First-principles data

We ran LAK + Boltzmann transport with a constant relaxation time on yttrium palladium silicide (YPd2Si2) (I4/mmm) (r2SCAN structure) (remark: the same calculation in r2SCAN missed its lab check on Hall coefficients for a constant mean free path) and found that its ordinary weak-field Hall coefficient at 295 K (negative if electron-like) (field along a) is 0.871 ×10⁻¹⁰ m³/C, its ordinary weak-field Hall coefficient at 295 K (negative if electron-like) (field along c) is -1.09 ×10⁻¹⁰ m³/C and its ordinary weak-field Hall coefficient at 295 K (negative if electron-like) (averaged over directions) is 0.218 ×10⁻¹⁰ m³/C.
When ZrRu3C (Pm-3m) (r2SCAN structure) is calculated with PBEsol + Boltzmann transport with a constant relaxation time (remark: the same calculation in r2SCAN missed its lab check on Hall coefficients for a constant mean free path; the mean Hall coefficient's sign depends on the scattering that is assumed), the ordinary weak-field Hall coefficient at 295 K (negative if electron-like) is 2.04 ×10⁻¹⁰ m³/C.
When PdHg intermetallic (P2_13) (r2SCAN structure) is calculated with PBEsol + Boltzmann transport with a constant relaxation time (remark: the same calculation in r2SCAN missed its lab check on Hall coefficients for a constant mean free path), the ordinary weak-field Hall coefficient at 295 K (negative if electron-like) is -0.317 ×10⁻¹⁰ m³/C.
We ran r²SCAN+SOC + Boltzmann transport with a constant relaxation time on L10 silver antimony telluride (r2SCAN structure) (remark: the same calculation in r2SCAN missed its lab check on Hall coefficients for a constant mean free path; without dispersion, so weakly bound layers or chains may lie too far apart; the lattice has imaginary phonons at 295 K in one or more functionals; the mean Hall coefficient's sign depends on the scattering that is assumed; may not be converged) and found that its ordinary weak-field Hall coefficient at 295 K (negative if electron-like) (field along a) is -1.31 ×10⁻¹⁰ m³/C, its ordinary weak-field Hall coefficient at 295 K (negative if electron-like) (field along c) is -1.33 ×10⁻¹⁰ m³/C and its ordinary weak-field Hall coefficient at 295 K (negative if electron-like) (averaged over directions) is -1.32 ×10⁻¹⁰ m³/C.
When B2 ScZn (Pm-3m) (r2SCAN structure) is calculated with LAK + Boltzmann transport with a constant relaxation time (remark: the same calculation in r2SCAN missed its lab check on Hall coefficients for a constant mean free path; the mean Hall coefficient's sign depends on the scattering that is assumed), the ordinary weak-field Hall coefficient at 295 K (negative if electron-like) is 1.21 ×10⁻¹⁰ m³/C.
When Hf3Nb2Ga3 (P63/mcm) (r2SCAN structure) is calculated with HSE06 + Boltzmann transport with a constant relaxation time (remark: the same calculation in r2SCAN missed its lab check on Hall coefficients for a constant mean free path; a component's sign depends on the scattering that is assumed), the ordinary weak-field Hall coefficient at 295 K (negative if electron-like) (field along a) is -2.42 ×10⁻¹⁰ m³/C, the ordinary weak-field Hall coefficient at 295 K (negative if electron-like) (field along c) is 2.18 ×10⁻¹⁰ m³/C and the ordinary weak-field Hall coefficient at 295 K (negative if electron-like) (averaged over directions) is -0.890 ×10⁻¹⁰ m³/C.
We ran r²SCAN+SOC + Boltzmann transport with a constant relaxation time on niobium vanadium silicide (Nb4V2Si5) (Ibam) (r2SCAN structure, axes c < a < b) (remark: the same calculation in r2SCAN missed its lab check on Hall coefficients for a constant mean free path; a component's sign depends on the scattering that is assumed) and found that its ordinary weak-field Hall coefficient at 295 K (negative if electron-like) (field along a) is -5.22 ×10⁻¹⁰ m³/C, its ordinary weak-field Hall coefficient at 295 K (negative if electron-like) (field along b) is -3.92 ×10⁻¹⁰ m³/C, its ordinary weak-field Hall coefficient at 295 K (negative if electron-like) (field along c) is -1.84 ×10⁻¹⁰ m³/C and its ordinary weak-field Hall coefficient at 295 K (negative if electron-like) (averaged over directions) is -3.66 ×10⁻¹⁰ m³/C.
When CuPSiZr (P4/nmm) (r2SCAN structure) is calculated with HSE06 + Boltzmann transport with a constant relaxation time (remark: the same calculation in r2SCAN missed its lab check on Hall coefficients for a constant mean free path; a component's sign depends on the scattering that is assumed; so anisotropic that a polycrystal's value can lie far from the mean), the ordinary weak-field Hall coefficient at 295 K (negative if electron-like) (field along a) is -8.67 ×10⁻¹⁰ m³/C, the ordinary weak-field Hall coefficient at 295 K (negative if electron-like) (field along c) is 3.79 ×10⁻¹⁰ m³/C and the ordinary weak-field Hall coefficient at 295 K (negative if electron-like) (averaged over directions) is -4.51 ×10⁻¹⁰ m³/C.
When Na5Sn2 intermetallic (R-3m) (r2SCAN structure) is calculated with HSE06 + Boltzmann transport with a constant relaxation time (remark: the same calculation in r2SCAN missed its lab check on Hall coefficients for a constant mean free path; a component's sign depends on the scattering that is assumed), the ordinary weak-field Hall coefficient at 295 K (negative if electron-like) (field along a) is 14.7 ×10⁻¹⁰ m³/C, the ordinary weak-field Hall coefficient at 295 K (negative if electron-like) (field along c) is 2.63 ×10⁻¹⁰ m³/C and the ordinary weak-field Hall coefficient at 295 K (negative if electron-like) (averaged over directions) is 10.7 ×10⁻¹⁰ m³/C.
We ran PBEsol + Boltzmann transport with a constant mean free path on rhodium telluride (Rh3Te4) (C2/m) (r2SCAN structure, axes b < c < a) (remark: the same calculation in r2SCAN missed its lab check; a component's sign depends on the scattering that is assumed) and found that its ordinary weak-field Hall coefficient at 295 K (negative if electron-like) (averaged over directions) is 3.85 ×10⁻¹⁰ m³/C.
When In2Rh3S2 shandite (r2SCAN structure) is calculated with HSE06 + Boltzmann transport with a constant mean free path (remark: the same calculation in r2SCAN missed its lab check), the ordinary weak-field Hall coefficient at 295 K (negative if electron-like) (field along a) is 4.56 ×10⁻¹⁰ m³/C, the ordinary weak-field Hall coefficient at 295 K (negative if electron-like) (field along c) is 7.02 ×10⁻¹⁰ m³/C and the ordinary weak-field Hall coefficient at 295 K (negative if electron-like) (averaged over directions) is 5.38 ×10⁻¹⁰ m³/C.
When MnP-type iridium monosilicide (Pnma) (r2SCAN structure, axes b < a < c) is calculated with r²SCAN+SOC + Boltzmann transport with a constant relaxation time (remark: the same calculation in r2SCAN missed its lab check on Hall coefficients for a constant mean free path; the lattice has imaginary phonons at 295 K in one or more functionals; so anisotropic that a polycrystal's value can lie far from the mean), the ordinary weak-field Hall coefficient at 295 K (negative if electron-like) (field along a) is 5.28 ×10⁻¹⁰ m³/C, the ordinary weak-field Hall coefficient at 295 K (negative if electron-like) (field along b) is 6.35 ×10⁻¹⁰ m³/C, the ordinary weak-field Hall coefficient at 295 K (negative if electron-like) (field along c) is 3.31 ×10⁻¹⁰ m³/C and the ordinary weak-field Hall coefficient at 295 K (negative if electron-like) (averaged over directions) is 4.98 ×10⁻¹⁰ m³/C.
We ran r²SCAN + Boltzmann transport with a constant mean free path on lithium palladium hydride (Li2PdH2) (I4/mmm) (r2SCAN structure) (remark: this method missed its lab check; so anisotropic that a polycrystal's value can lie far from the mean) and found that its ordinary weak-field Hall coefficient at 295 K (negative if electron-like) (field along a) is -5.62 ×10⁻¹⁰ m³/C, its ordinary weak-field Hall coefficient at 295 K (negative if electron-like) (field along c) is -7.10 ×10⁻¹⁰ m³/C and its ordinary weak-field Hall coefficient at 295 K (negative if electron-like) (averaged over directions) is -6.11 ×10⁻¹⁰ m³/C.
When lanthanum thallium carbide (La3TlC) (Pm-3m) (r2SCAN structure) is calculated with HSE06 + Boltzmann transport with a constant mean free path (remark: the same calculation in r2SCAN missed its lab check), the ordinary weak-field Hall coefficient at 295 K (negative if electron-like) is 7.18 ×10⁻¹⁰ m³/C.
When calcium iridium silicide (CaIrSi3) (I4mm) (r2SCAN structure) is calculated with r²SCAN+SOC + Boltzmann transport with a constant relaxation time (remark: the same calculation in r2SCAN missed its lab check on Hall coefficients for a constant mean free path), the ordinary weak-field Hall coefficient at 295 K (negative if electron-like) (field along a) is 3.08 ×10⁻¹⁰ m³/C, the ordinary weak-field Hall coefficient at 295 K (negative if electron-like) (field along c) is -1.15 ×10⁻¹⁰ m³/C and the ordinary weak-field Hall coefficient at 295 K (negative if electron-like) (averaged over directions) is 1.67 ×10⁻¹⁰ m³/C.
When BaIrIn4 intermetallic (Pmma) (r2SCAN structure, axes b < c < a) is calculated with r²SCAN + Boltzmann transport with a constant relaxation time (remark: this method missed its lab check on Hall coefficients for a constant mean free path), the ordinary weak-field Hall coefficient at 295 K (negative if electron-like) (field along a) is 9.60 ×10⁻¹⁰ m³/C, the ordinary weak-field Hall coefficient at 295 K (negative if electron-like) (field along b) is 16.0 ×10⁻¹⁰ m³/C, the ordinary weak-field Hall coefficient at 295 K (negative if electron-like) (field along c) is 7.38 ×10⁻¹⁰ m³/C and the ordinary weak-field Hall coefficient at 295 K (negative if electron-like) (averaged over directions) is 11.0 ×10⁻¹⁰ m³/C.
We ran PBEsol + Boltzmann transport with a constant relaxation time on palladium arsenide (Pd3As) (I-4) (r2SCAN structure) (remark: the same calculation in r2SCAN missed its lab check on Hall coefficients for a constant mean free path; the mean Hall coefficient's sign depends on the scattering that is assumed; so anisotropic that a polycrystal's value can lie far from the mean) and found that its ordinary weak-field Hall coefficient at 295 K (negative if electron-like) (field along a) is 0.373 ×10⁻¹⁰ m³/C, its ordinary weak-field Hall coefficient at 295 K (negative if electron-like) (field along c) is 9.47 ×10⁻¹⁰ m³/C and its ordinary weak-field Hall coefficient at 295 K (negative if electron-like) (averaged over directions) is 3.41 ×10⁻¹⁰ m³/C.
When PSb3Zr5 (P6_3/mcm) (r2SCAN structure) is calculated with r²SCAN+SOC + Boltzmann transport with a constant mean free path (remark: the same calculation in r2SCAN missed its lab check), the ordinary weak-field Hall coefficient at 295 K (negative if electron-like) (field along a) is -3.24 ×10⁻¹⁰ m³/C, the ordinary weak-field Hall coefficient at 295 K (negative if electron-like) (field along c) is -12.0 ×10⁻¹⁰ m³/C and the ordinary weak-field Hall coefficient at 295 K (negative if electron-like) (averaged over directions) is -6.17 ×10⁻¹⁰ m³/C.
When yttrium ruthenium germanide (Y2Ru3Ge5) (Ibam) (r2SCAN structure, axes c < a < b) is calculated with r²SCAN+SOC + Boltzmann transport with a constant relaxation time (remark: the same calculation in r2SCAN missed its lab check on Hall coefficients for a constant mean free path; the mean Hall coefficient's sign depends on the scattering that is assumed; so anisotropic that a polycrystal's value can lie far from the mean), the ordinary weak-field Hall coefficient at 295 K (negative if electron-like) (field along a) is -7.23 ×10⁻¹⁰ m³/C, the ordinary weak-field Hall coefficient at 295 K (negative if electron-like) (field along b) is 14.3 ×10⁻¹⁰ m³/C, the ordinary weak-field Hall coefficient at 295 K (negative if electron-like) (field along c) is 11.6 ×10⁻¹⁰ m³/C and the ordinary weak-field Hall coefficient at 295 K (negative if electron-like) (averaged over directions) is 6.23 ×10⁻¹⁰ m³/C.
When Au3Zn intermetallic (Cmce) (r2SCAN structure, axes c < b < a) is calculated with PBEsol + Boltzmann transport with a constant relaxation time (remark: the same calculation in r2SCAN missed its lab check on Hall coefficients for a constant mean free path), the ordinary weak-field Hall coefficient at 295 K (negative if electron-like) (field along a) is 0.828 ×10⁻¹⁰ m³/C, the ordinary weak-field Hall coefficient at 295 K (negative if electron-like) (field along b) is 5.32 ×10⁻¹⁰ m³/C, the ordinary weak-field Hall coefficient at 295 K (negative if electron-like) (field along c) is 4.32 ×10⁻¹⁰ m³/C and the ordinary weak-field Hall coefficient at 295 K (negative if electron-like) (averaged over directions) is 3.49 ×10⁻¹⁰ m³/C.
When LaPd2In intermetallic (P6_3/mmc) (r2SCAN structure) is calculated with PBEsol + Boltzmann transport with a constant relaxation time (remark: the same calculation in r2SCAN missed its lab check on Hall coefficients for a constant mean free path), the ordinary weak-field Hall coefficient at 295 K (negative if electron-like) (field along a) is -1.32 ×10⁻¹⁰ m³/C, the ordinary weak-field Hall coefficient at 295 K (negative if electron-like) (field along c) is -1.25 ×10⁻¹⁰ m³/C and the ordinary weak-field Hall coefficient at 295 K (negative if electron-like) (averaged over directions) is -1.29 ×10⁻¹⁰ m³/C.
When barium aluminum germanide (Ba3Al2Ge2) (Immm) (r2SCAN structure, axes a < b < c) is calculated with PBEsol + Boltzmann transport with a constant mean free path (remark: the same calculation in r2SCAN missed its lab check; a component's sign depends on the scattering that is assumed; so anisotropic that a polycrystal's value can lie far from the mean), the ordinary weak-field Hall coefficient at 295 K (negative if electron-like) (field along a) is 31.5 ×10⁻¹⁰ m³/C, the ordinary weak-field Hall coefficient at 295 K (negative if electron-like) (field along b) is -1.52 ×10⁻¹⁰ m³/C, the ordinary weak-field Hall coefficient at 295 K (negative if electron-like) (field along c) is 1.85 ×10⁻¹⁰ m³/C and the ordinary weak-field Hall coefficient at 295 K (negative if electron-like) (averaged over directions) is 10.6 ×10⁻¹⁰ m³/C.
We ran r²SCAN+SOC + Boltzmann transport with a constant mean free path on Mg5Tl2 intermetallic (Ibam) (r2SCAN structure, axes c < a < b) (remark: the same calculation in r2SCAN missed its lab check) and found that its ordinary weak-field Hall coefficient at 295 K (negative if electron-like) (field along a) is -3.27 ×10⁻¹⁰ m³/C, its ordinary weak-field Hall coefficient at 295 K (negative if electron-like) (field along b) is -4.14 ×10⁻¹⁰ m³/C, its ordinary weak-field Hall coefficient at 295 K (negative if electron-like) (field along c) is 0.859 ×10⁻¹⁰ m³/C and its ordinary weak-field Hall coefficient at 295 K (negative if electron-like) (averaged over directions) is -2.18 ×10⁻¹⁰ m³/C.
We ran PBEsol + Boltzmann transport with a constant mean free path on tetragonal N3Nb4 (r2SCAN structure) (remark: the same calculation in r2SCAN missed its lab check; a component's sign depends on the scattering that is assumed) and found that its ordinary weak-field Hall coefficient at 295 K (negative if electron-like) (field along a) is 0.680 ×10⁻¹⁰ m³/C, its ordinary weak-field Hall coefficient at 295 K (negative if electron-like) (field along c) is 0.082 ×10⁻¹⁰ m³/C and its ordinary weak-field Hall coefficient at 295 K (negative if electron-like) (averaged over directions) is 0.481 ×10⁻¹⁰ m³/C.
We ran r²SCAN + Boltzmann transport with a constant mean free path on LaPd5 intermetallic (P6/mmm) (r2SCAN structure) (remark: this method missed its lab check) and found that its ordinary weak-field Hall coefficient at 295 K (negative if electron-like) (field along a) is 2.39 ×10⁻¹⁰ m³/C, its ordinary weak-field Hall coefficient at 295 K (negative if electron-like) (field along c) is 3.36 ×10⁻¹⁰ m³/C and its ordinary weak-field Hall coefficient at 295 K (negative if electron-like) (averaged over directions) is 2.72 ×10⁻¹⁰ m³/C.
We ran r²SCAN+SOC + Boltzmann transport with a constant relaxation time on LiLaSn2 (Cmcm) (r2SCAN structure, axes c < a < b) (remark: the same calculation in r2SCAN missed its lab check on Hall coefficients for a constant mean free path; so anisotropic that a polycrystal's value can lie far from the mean) and found that its ordinary weak-field Hall coefficient at 295 K (negative if electron-like) (field along a) is -18.9 ×10⁻¹⁰ m³/C, its ordinary weak-field Hall coefficient at 295 K (negative if electron-like) (field along b) is 4.31 ×10⁻¹⁰ m³/C, its ordinary weak-field Hall coefficient at 295 K (negative if electron-like) (field along c) is -16.0 ×10⁻¹⁰ m³/C and its ordinary weak-field Hall coefficient at 295 K (negative if electron-like) (averaged over directions) is -10.2 ×10⁻¹⁰ m³/C.
When YPdPb (P-62m) (r2SCAN structure) is calculated with LAK + Boltzmann transport with a constant relaxation time (remark: the same calculation in r2SCAN missed its lab check on Hall coefficients for a constant mean free path; so anisotropic that a polycrystal's value can lie far from the mean), the ordinary weak-field Hall coefficient at 295 K (negative if electron-like) (field along a) is -0.237 ×10⁻¹⁰ m³/C, the ordinary weak-field Hall coefficient at 295 K (negative if electron-like) (field along c) is 24.5 ×10⁻¹⁰ m³/C and the ordinary weak-field Hall coefficient at 295 K (negative if electron-like) (averaged over directions) is 8.00 ×10⁻¹⁰ m³/C.
We ran PBEsol + Boltzmann transport with electron-phonon scattering on BaBi3 intermetallic (Pm-3m) (remark: the same calculation in r2SCAN missed its lab check on Hall coefficients for a constant mean free path; without dispersion, so weakly bound layers or chains may lie too far apart; the lattice has imaginary phonons at 295 K in one or more functionals) and found that its ordinary weak-field Hall coefficient at 295 K (negative if electron-like) is 2.53 ×10⁻¹⁰ m³/C and its phonon-limited Hall mobility at 295 K is 6.4 cm²/(V s).
When B33 HfNi (Cmcm) (axes a < c < b) is calculated with RPBE + Boltzmann transport with electron-phonon scattering (remark: the same calculation in r2SCAN missed its lab check on Hall coefficients for a constant mean free path; the phonons aren't converged), the ordinary weak-field Hall coefficient at 295 K (negative if electron-like) (field along a) is -4.96 ×10⁻¹⁰ m³/C, the ordinary weak-field Hall coefficient at 295 K (negative if electron-like) (field along b) is -2.60 ×10⁻¹⁰ m³/C, the ordinary weak-field Hall coefficient at 295 K (negative if electron-like) (field along c) is -2.55 ×10⁻¹⁰ m³/C, the ordinary weak-field Hall coefficient at 295 K (negative if electron-like) (averaged over directions) is -3.37 ×10⁻¹⁰ m³/C and the phonon-limited Hall mobility at 295 K (from the means over directions) is 11 cm²/(V s).
When Nb2Be17 intermetallic (R-3m) (r2SCAN structure) is calculated with PBEsol + Boltzmann transport with a constant mean free path (remark: the same calculation in r2SCAN missed its lab check), the ordinary weak-field Hall coefficient at 295 K (negative if electron-like) (field along a) is 4.21 ×10⁻¹⁰ m³/C, the ordinary weak-field Hall coefficient at 295 K (negative if electron-like) (field along c) is 0.679 ×10⁻¹⁰ m³/C and the ordinary weak-field Hall coefficient at 295 K (negative if electron-like) (averaged over directions) is 3.03 ×10⁻¹⁰ m³/C.
When strontium copper arsenide (SrCu4As2) (R-3m) (r2SCAN structure) is calculated with r²SCAN + Boltzmann transport with a constant mean free path (remark: this method missed its lab check), the ordinary weak-field Hall coefficient at 295 K (negative if electron-like) (field along a) is -12.0 ×10⁻¹⁰ m³/C, the ordinary weak-field Hall coefficient at 295 K (negative if electron-like) (field along c) is 7.21 ×10⁻¹⁰ m³/C and the ordinary weak-field Hall coefficient at 295 K (negative if electron-like) (averaged over directions) is -5.60 ×10⁻¹⁰ m³/C.
When LuNi2Si2 (I4/mmm) (r2SCAN structure) is calculated with HSE06 + Boltzmann transport with a constant mean free path (remark: the same calculation in r2SCAN missed its lab check), the ordinary weak-field Hall coefficient at 295 K (negative if electron-like) (field along a) is 0.581 ×10⁻¹⁰ m³/C, the ordinary weak-field Hall coefficient at 295 K (negative if electron-like) (field along c) is -0.591 ×10⁻¹⁰ m³/C and the ordinary weak-field Hall coefficient at 295 K (negative if electron-like) (averaged over directions) is 0.190 ×10⁻¹⁰ m³/C.